First-principles data

We ran Tersoff (force field) on GeSi7 in P-43m (+2% axial strain in the [111] direction) and found that its volume is 20.6 Å³ per atom.
We ran SevenNet-l3i5 (machine-learned potential) on HfZrO4 (hafnium zirconate) in Pc ((010) plane strained biaxially by +0.5%) and found that its volume is 12.0 Å³ per atom.
When Pt3Ni3Ge2Si in Pm ((001) plane strained biaxially by -3%) is calculated with DFT (PBE), the density of states within about 0.2 eV of the Fermi level is 0.254 states/eV per atom.
When TiWN in P31m ((0001) plane strained biaxially by +2.4%) is calculated with DFT-LDA, the density of states within about 0.2 eV of the Fermi level is 0.455 states/eV per atom, the energy relative to the unstrained cell is 20.66 meV/atom and the mean in-plane stress, positive in tension is 12.16 GPa.
When Mn2SeSO8 in Amm2 (FM state) is calculated with DFT (PBE), the volume is 13.2 Å³ per atom.
When Ca2MgPdCd in Imm2 is calculated with DFT (PBE), the density of states within about 0.2 eV of the Fermi level is 0.602 states/eV per atom.
When SbTaC2 in R3m is calculated with PBEsol+D3(BJ)+SOC, the calculated smallest direct gap is 1.155 eV.
When double perovskite Cs2AgAsCl6 (-1.2% axial strain in the [001] direction) is calculated with PET-MAD-S 1.6 (machine-learned potential), the volume is 28.3 Å³ per atom.
We ran DFT (PBEsol) on SnSi4Ge5 in R3m ((0001) plane strained biaxially by -1%) and found that its volume is 22.2 Å³ per atom.
When trigonal Te in P3121 (+2.4% uniaxial strain along [1-100]) is calculated with DFT (PBE), the calculated smallest direct gap is 0.273 eV. As measured, unstrained Te (P3121) has a band gap of 0.32 eV (298 K).
When ZrTi2N3 in P-3m1 is calculated with DFT (PBEsol), the volume is 10.1 Å³ per atom.
We ran DFT (PBE) on Na4Cl3Br in I4/mmm ((100) in-plane biaxial strain of +1.5%, no out-of-plane cell relaxation) (remark: without LO-TO splitting) and found that its top optical phonon is 182 cm⁻¹.
When Si2CGe in P3m1 ((10-10) plane strained biaxially by +1%) is calculated with GFN1-xTB (tight binding), the density of states within about 0.2 eV of the Fermi level is 0.057 states/eV per atom, the energy relative to the unstrained cell is 2.495 meV/atom and the mean in-plane stress, positive in tension is 2.380 GPa.
We ran DFT (PBE) on ScInN2 in R-3m (+1.5% uniaxial strain along [0001]) and found that its volume is 12.4 Å³ per atom.
When SnGe2SiO8 in Imm2 ((100) plane strained biaxially by +1.5%) is calculated with DFT (PBEsol), the volume is 10.0 Å³ per atom.
We ran r2SCAN meta-GGA on Lu2GaAlO6 in R3 and found that its calculated band gap is 4.15 eV.